At the PBE level, Rh2NiCu2Al5 (C2/m) (+1.6% uniaxial strain along [010]) shows an electronic DOS in a window of about ±0.2 eV centered on the Fermi energy of 0.315 states/eV per atom.
According to PBE, L10 RhTi (-1% (110) biaxial strain) has an electronic DOS in a window of about ±0.2 eV centered on the Fermi energy of 1.268 states/eV per atom, a mean Fermi velocity ⟨vF⟩ of 3.479 10⁵ m/s, a strain energy per atom of 2.264 meV per atom and an avg. in-plane stress (+ = tension) of -2.292 GPa.
At the WC level, C15 Zn2Zr (Fd-3m) (at 4 GPa) shows an electronic DOS in a window of about ±0.2 eV centered on the Fermi energy of 1.261 states/eV per atom.
According to r2SCAN, PtCo2Fe2 (R3m) has an electronic DOS in a window of about ±0.2 eV centered on the Fermi energy of 0.798 states/eV per atom, a spin polarization around the Fermi energy of -62.73 % and a largest atomic spin magnetic moment of 3.026 μB.
According to optB88-vdW, anti-NiAs-type niobium(III) nitride (-1% [0001] uniaxial strain) has an electronic DOS in a window of about ±0.2 eV centered on the Fermi energy of 0.205 states/eV per atom, a mean Fermi velocity ⟨vF⟩ of 4.547 10⁵ m/s, a strain energy per atom of 1.884 meV per atom and a uniaxial stress σ (positive in tension) of -5.656 GPa.
According to PBE, SnSi2Ge3 (P3m1) (+2.4% [1-100] uniaxial strain) has an electronic DOS in a window of about ±0.2 eV centered on the Fermi energy of 0.045 states/eV per atom, a strain energy per atom of 4.342 meV per atom and a uniaxial stress σ (positive in tension) of 2.378 GPa.
According to LAK, TaMoS2Se2 (P3m1) has an electronic DOS in a window of about ±0.2 eV centered on the Fermi energy of 0.398 states/eV per atom.
According to PBE, GaZn2Si (Fm-3m) (remark: doubtful: the k-mesh, or the interpolation on it, may be too coarse) has an electronic DOS in a window of about ±0.2 eV centered on the Fermi energy of 0.416 states/eV per atom and a mean Fermi velocity ⟨vF⟩ of 10.68 10⁵ m/s.
According to optB88-vdW, PbTi3 (P63/mmc) (with the lattice vectors of Ti3Sn) has an electronic DOS in a window of about ±0.2 eV centered on the Fermi energy of 1.134 states/eV per atom.
At the LDA level, PbPtSeTe (P4/mmm) shows an electronic DOS in a window of about ±0.2 eV centered on the Fermi energy of 0.441 states/eV per atom and a mean Fermi velocity ⟨vF⟩ of 9.123 10⁵ m/s.
At the WC level, ordered Hf0.75Ti0.25C (Cmmm) (+1.5% [010]/[100] shear strain) shows an electronic DOS in a window of about ±0.2 eV centered on the Fermi energy of 0.149 states/eV per atom.
At the r2SCAN level, ordered Sn0.5Ge0.5 (P63mc) (remark: doubtful) shows an electronic DOS in a window of about ±0.2 eV centered on the Fermi energy of 0.016 states/eV per atom.
At the LDA level, NiCo2Fe3 (P4/mmm) (+1% [001] uniaxial strain) (remark: doubtful: the average over energy may be far from the value at the Fermi level itself, and can even change the other way) shows an electronic DOS in a window of about ±0.2 eV centered on the Fermi energy of 1.180 states/eV per atom and a spin polarization around the Fermi energy of -71.91 %.
At the r2SCAN level, Zn2Th (P6/mmm) shows an electronic DOS in a window of about ±0.2 eV centered on the Fermi energy of 1.054 states/eV per atom.
According to r2SCAN, InH2F (P4/mmm) (-1.5% [001] uniaxial strain) has an electronic DOS in a window of about ±0.2 eV centered on the Fermi energy of 0.055 states/eV per atom, a strain energy per atom of 2.853 meV per atom and a uniaxial stress σ (positive in tension) of -3.832 GPa.
According to PBE, Ti2NbCN2 (I4mm) has an electronic DOS in a window of about ±0.2 eV centered on the Fermi energy of 0.315 states/eV per atom.
According to PBE+SOC, niobium digermanide (I4/mmm) has an electronic DOS in a window of about ±0.2 eV centered on the Fermi energy of 0.312 states/eV per atom and a mean Fermi velocity ⟨vF⟩ of 6.891 10⁵ m/s.
According to PBE+D3(BJ), Li6CSe (P-6m2) has an electronic DOS in a window of about ±0.2 eV centered on the Fermi energy of 0.096 states/eV per atom.
At the PBEsol level, C15b Laves phase SnCu4Mg (-2% [110] uniaxial strain) shows an electronic DOS in a window of about ±0.2 eV centered on the Fermi energy of 0.152 states/eV per atom, a strain energy per atom of 3.269 meV per atom and a uniaxial stress σ (positive in tension) of -3.624 GPa.
At the PW91 level, TaCuS3 (Amm2) (with the lattice vectors of NaTaS3) shows an electronic DOS in a window of about ±0.2 eV centered on the Fermi energy of 0.242 states/eV per atom.
At the WC level, ordered Si0.5Sn0.5 (I-4m2) shows an electronic DOS in a window of about ±0.2 eV centered on the Fermi energy of 0.421 states/eV per atom and a mean Fermi velocity ⟨vF⟩ of 12.05 10⁵ m/s.
According to PBEsol, η-Cu2In (P63/mmc) has an electronic DOS in a window of about ±0.2 eV centered on the Fermi energy of 0.177 states/eV per atom.
According to LDA, a sheet of W2ReMoO8 (+0.75% biaxial strain in its plane) has an electronic DOS in a window of about ±0.2 eV centered on the Fermi energy of 0.297 states/eV per atom.
According to PBEsol, Sn2In3Ag3 (Pm) has an electronic DOS in a window of about ±0.2 eV centered on the Fermi energy of 0.371 states/eV per atom.